Formula; Case; Theory; Remark; Result
amorphous ternary oxide containing gallium and zinc in a mole ratio of 1 to 2; "Zn atom (bonded to 4 O; 3.98 Å from the defect) at interstitial H (charge +1; as a hydroxyl; nearest metals Zn at 2.4 Å, Zn at 2.5 Å, Zn at 2.6 Å, Zn at 3.2 Å and Zn at 3.2 Å)"; LAK on r²SCAN geometries; "such values missed their lab check; a learned potential made the glass"; ⁶⁷Zn quadrupole coupling constant (C_Q) 18.3 MHz
amorphous ternary oxide containing gallium and zinc in a mole ratio of 1 to 5; "Zn atom (bonded to 4 O; 2.42 Å from the defect) at interstitial H (charge -1; as a hydroxyl; nearest metals Zn at 2.4 Å, Ga at 2.4 Å, Zn at 2.5 Å, Zn at 2.7 Å and Zn at 2.7 Å)"; HSE06 on r²SCAN geometries; "such values missed their lab check; a learned potential made the glass; metals trap two of the electrons, and in HSE06 such forms are almost never as stable as charge +1; includes a lasting rearrangement of the glass"; ⁶⁷Zn quadrupole coupling constant (C_Q) 11.8 MHz
amorphous ternary oxide containing indium and zinc in a mole ratio of 1 to 3; "Zn atom (bonded to 4 O; 3.87 Å from the defect) at an O vacancy (charge 0; the missing O was bonded to 2 In and 1 Zn; nearest metals In at 2.0 Å, In at 2.1 Å, Zn at 2.6 Å, Zn at 2.8 Å and Zn at 3.4 Å)"; LAK on r²SCAN geometries; "such values missed their lab check; a learned potential made the glass; it may ionize in a larger cell"; ⁶⁷Zn quadrupole coupling constant (C_Q) -37.4 MHz
amorphous In-Ga-Zn oxide (In:Ga:Zn = 2:1:3); "Zn atom (bonded to 4 O and 1 H; to 4 O without the defect; 1.86 Å from the defect) at interstitial H (charge -1; as H on metal; nearest metals Zn at 1.7 Å, Zn at 1.9 Å, Zn at 2.5 Å, Zn at 2.8 Å and Zn at 3.1 Å)"; r²SCAN; "such values missed their lab check; a learned potential made the glass; usually not the lowest form at this charge; includes a lasting rearrangement of the glass"; "⁶⁷Zn quadrupole coupling constant (C_Q) 17.6 MHz; EFG asymmetry parameter η 0.68"
amorphous ternary oxide containing gallium and zinc in a mole ratio of 1 to 1; Zn atom (bonded to 4 O at 1.93 to 1.97 Å), pristine, quenched model 6; LAK on r²SCAN geometries; "such values missed their lab check; a learned potential made the glass"; ⁶⁷Zn quadrupole coupling constant (C_Q) 26.7 MHz
amorphous ternary oxide containing indium and zinc in a mole ratio of 1 to 5; "Zn atom (neighbours O at 1.93, 1.94 and 2.02 Å; H at 1.69 Å; nearest metal Zn at 2.70 Å; 1.69 Å from the defect) at an O vacancy holding one H (charge +1; as H on metal; the missing O was bonded to 1 In and 3 Zn; nearest metals Zn at 2.0 Å, Zn at 2.2 Å, In at 2.6 Å, Zn at 2.7 Å and Zn at 3.2 Å)"; r²SCAN; "such values missed their lab check; a learned potential made the glass"; "⁶⁷Zn quadrupole coupling constant (C_Q) 12.4 MHz; EFG asymmetry parameter η 0.53"